Computed values

Task: estimate the transition-state theory on ωB97M-V//r2SCAN+rVV10 result for the reaction SiMe2(nOct)(NMe2) → SiMe2(nOct)* + NMe2* (SiMe2(nOct)(NMe2) = (dimethylamino)dimethyl(octyl)silane) on amorphous HfO2 with 6.7 OH per nm² (2.39 nm² cell, gas at 10 Pa) (remark: r2SCAN+rVV10 missed its lab check on sticking probabilities; includes a rearrangement of the surface; one patch of a glass that a learned potential made; with estimated vibrations).
Answer: log10 of the rate constant of the reaction from the adsorbed state in s⁻¹ (250 °C) -4.6